InGaZnO4 (amorphous, quench rate = 3 K/ps), In atom (bonded to 5 O; 3.94 Å from the defect) at interstitial H (charge +1; as a hydroxyl; nearest metals Zn at 2.4 Å, Zn at 2.4 Å, In at 2.5 Å, Ga at 2.6 Å and Ga at 2.9 Å) | r²SCAN (remark: not checked against measurements; a learned potential made the glass; includes a lasting rearrangement of the glass; without the cell's charged background, about 0.2 eV higher per unit of positive charge; with the core hole its sign may differ) | initial-state chemical shift of the In 1s binding energy from its mean in the defect-free film -0.28 eV | initial-state In 1s core-level binding energy shift relative to the same atom in the defect-free structure 0.00 eV
clean InN(0001)-2×2 with In adatoms, reaction H2O(g) → OH* + H* (dissociative adsorption; OH goes to the In rest atom and H to the In adatom) at an adatom and the nearest rest atom (bare In and bare In), 1.30 nm² cell | r2SCAN+rVV10 (remark: not checked against measurements) | adsorption energy before reaction (negative if bound) -1.05 eV | reaction energy from separated reactants to product -1.71 eV
gaseous c-C4F7, name: heptafluorocyclobutyl radical | r2SCAN-D4//ωB97X-D3(BJ) | IE_ad 10.16 eV
second intermediate in the aqueous cleavage of the Si-O bond of Si(OH)3-OSiH3 (a cluster model of SiO2) by HF with HCl, 3 further explicit waters, etchant at 1 mol/L, its parts already together, associative path; at this point: adduct | ωB97M-V/SMD//B3LYP-D4 | WBI of the Si–O bond to the leaving group 0.33 | net atomic charge of the silicon centre from intrinsic atomic orbitals 1.93 e | IAO charge on the leaving O -0.83 e | Si–F Wiberg index for the newly created bond 0.54